Simulation summary

[r2SCAN+rVV10] Y6Se5 in C2/m: density of electronic states at ε_F = 0.50 per eV per atom
[r²SCAN] Hf1 In1 Rh1 in P-62m: density of electronic states at ε_F = 0.46 per eV per atom
[r²SCAN] Pb1 Se2 Ta1 in P-6m2: density of electronic states at ε_F = 0.38 per eV per atom
[r²SCAN] PdTi3S6 in R-3: density of electronic states at ε_F = 0.25 per eV per atom
[r2SCAN+rVV10] TlSe-type In0.5Ga0.5Te: density of electronic states at ε_F = 0.049 per eV per atom
[r²SCAN] Ge3 La2 Pt4 Zr1 in P-4m2: density of electronic states at ε_F = 0.62 per eV per atom
[r²SCAN] Ag3 Mg1 Sr2 Zn4 in P-4m2: density of electronic states at ε_F = 0.56 per eV per atom
[r²SCAN] Co1 Rh1 Sc1 Zr1 in F-43m: density of electronic states at ε_F = 0.37 per eV per atom
[r²SCAN] C2 In1 Ti4 Zn1 in P-6m2: density of electronic states at ε_F = 0.48 per eV per atom
[r²SCAN] In4 La3 Sc1 in P4/mmm: density of electronic states at ε_F = 0.56 per eV per atom
[r²SCAN] Cu2 Sn2 Sr1 in I4/mmm: density of electronic states at ε_F = 0.31 per eV per atom
[r²SCAN] Ti1 V6 W5 in Immm: density of electronic states at ε_F = 0.95 per eV per atom
[r²SCAN] Ba2Au7Zn in P-4m2: density of electronic states at ε_F = 0.32 per eV per atom
[r²SCAN] C2 Hf1 Sb2 Ti3 in P3m1: density of electronic states at ε_F = 0.62 per eV per atom
[r²SCAN] Cu2 La3 Ni1 in Pnma: density of electronic states at ε_F = 0.92 per eV per atom
[r²SCAN] WRhB in Cmcm: density of electronic states at ε_F = 0.56 per eV per atom